First-principles data

Compound  Symmetry  System  Theory  Remark  Result
m-HfO$_2$  -  Li$_\text{i}$–Lu$_\text{Hf}$ complex, q = +1, S = 1/2, approximately C1 symmetry  HSE06 hybrid DFT  -  integrated spin density summed over all Hf sites -0.04 electrons; integrated spin density summed over all Li sites 0.00 electrons; integrated spin density summed over all Lu sites 0.00 electrons; integrated spin density summed over all O sites 1.04 electrons
ordered Hf$_{0.5}$Zr$_{0.5}$O$_2$  Pc  N$_\text{O}$–La$_\text{Hf}$ complex, spin-1/2 center of approximate C1 symmetry in the +1 charge state, on the O site bonded to 2 Hf and 2 Zr (mean bond length 2.19 Å), polar o-phase, Hf and Zr ordered on alternate (001) planes  HSE06 hybrid DFT  this charge is never the stable one  integrated spin density summed over all Hf sites 0.00 electrons; integrated spin density summed over all La sites 0.00 electrons; integrated spin density summed over all N sites 0.67 electrons; integrated spin density summed over all O sites 0.34 electrons; integrated spin density summed over all Zr sites 0.00 electrons